## baddeleyite-type HfO2, F-Nb pair (F_i–Nb_Hf), charge -1, spin 1/2, about C1 symmetry, nucleus: O with 3 Hf at 2.16 to 2.28 Å and 1 Nb at 2.18 Å, 2.18 Å from the atom with the most spin
DD-PBE0 on HSE06 geometries results
¹⁷O isotropic hyperfine coupling constant: 0.67 MHz
¹⁷O anisotropic HFCC A_aniso (A∥ = A_iso + 2A_aniso): -4.17 MHz
¹⁷O quadrupolar coupling constant CQ: -0.97 MHz
atomic spin population (Voronoi partitioning): 0.036 electrons

## rocksalt MgO, vacancy-Ga pair (V_Mg–Ga_Mg), charge +2, spin 3/2, about C2v symmetry, nucleus: O with 6 Mg at 2.09 to 2.14 Å, 5.12 Å from the atom with the most spin, mean of 2 alike
DD-PBE0 on HSE06 geometries results
¹⁷O isotropic hyperfine coupling constant: -0.78 MHz
¹⁷O anisotropic HFCC A_aniso (A∥ = A_iso + 2A_aniso): -1.54 MHz
¹⁷O quadrupolar coupling constant CQ: -0.72 MHz
atomic spin population (Voronoi partitioning): 0.025 electrons

## HfZrO4 (Pc), Y substitutional on Zr, polar orthorhombic phase, Hf and Zr in alternate (001) planes, charge +1, spin 1, about C1 symmetry, nucleus: O with 2 Zr at 2.07 to 2.15 Å and 1 Hf at 2.16 Å, 2.58 Å from the atom with the most spin
HSE06 results
remark: a lower, rearranged state exists
¹⁷O isotropic hyperfine coupling constant: -6.03 MHz
¹⁷O anisotropic HFCC A_aniso (A∥ = A_iso + 2A_aniso): -6.48 MHz
atomic spin population (Voronoi partitioning): 0.084 electrons
site-projected net spin of s character (PAW sphere): 0.002 electrons
site-projected net spin of p character (PAW sphere): 0.076 electrons

## monoclinic ZrO2 (P2_1/c), Si-Ca pair (Si_Zr–Ca_Zr), charge -1, spin 1/2, about C1 symmetry, nucleus: O with 1 Si at 1.69 Å, 1 Zr at 2.16 Å and 1 Ca at 2.61 Å, 2.13 Å from the atom with the most spin
DD-PBE0 on HSE06 geometries results
remark: this charge is never the stable one
¹⁷O isotropic hyperfine coupling constant: -69.3 MHz
¹⁷O anisotropic HFCC A_aniso (A∥ = A_iso + 2A_aniso): -53.1 MHz
¹⁷O quadrupolar coupling constant CQ: 5.88 MHz
atomic spin population (Voronoi partitioning): 0.318 electrons

## β-Ga2O3 (C2/m), Ca on Ga's site next to Sn on Ga's site, charge +1, spin 1/2, on the Ga site with 6 O at a mean 2.00 Å and the Ga site with 6 O at a mean 2.00 Å, about C1 symmetry, nucleus: O with 3 Ga at 1.86 to 1.95 Å, 2.76 Å from the atom with the most spin
PBEsol on HSE06 geometries results
¹⁷O isotropic hyperfine coupling constant: -5.86 MHz
¹⁷O anisotropic HFCC A_aniso (A∥ = A_iso + 2A_aniso): -11.5 MHz
¹⁷O quadrupolar coupling constant CQ: 5.81 MHz
atomic spin population (Voronoi partitioning): 0.072 electrons

## rutile TiO2 (P42/mnm), Al on Ti's site next to F on O's site, charge +1, spin 1/2, about C1 symmetry, nucleus: O with 2 Ti at 1.87 to 2.03 Å and 1 Al at 1.93 Å, 2.66 Å from the atom with the most spin
r2SCAN on HSE06 geometries results
remark: in a test radical the isotropic part was over 25% off the all-electron value
¹⁷O isotropic hyperfine coupling constant: -7.50 MHz
¹⁷O anisotropic HFCC A_aniso (A∥ = A_iso + 2A_aniso): -6.71 MHz

## cubic Y2O3, Al substitutional on Y, charge +2, spin 1, on the Y site with 6 O at a mean 2.28 Å, about C2 symmetry, nucleus: O with 4 Y at 2.22 to 2.38 Å, 2.74 Å from the atom with the most spin, mean of 2 alike
HSE06 results
¹⁷O isotropic hyperfine coupling constant: -7.30 MHz
¹⁷O anisotropic HFCC A_aniso (A∥ = A_iso + 2A_aniso): -6.48 MHz
atomic spin population (Voronoi partitioning): 0.074 electrons
site-projected net spin of s character (PAW sphere): 0.002 electrons
site-projected net spin of p character (PAW sphere): 0.069 electrons

## tetragonal ZrSiO4 (I4_1/amd), vacancy-F pair (V_Si–F_O), charge 0, spin 1/2, about Cs symmetry, nucleus: O with 1 O at 1.31 Å and 2 Zr at 2.17 to 2.84 Å, with the most spin, mean of 2 alike
r2SCAN on HSE06 geometries results
remark: in a test radical the isotropic part was over 25% off the all-electron value
¹⁷O isotropic hyperfine coupling constant: -65.4 MHz
¹⁷O anisotropic HFCC A_aniso (A∥ = A_iso + 2A_aniso): -86.0 MHz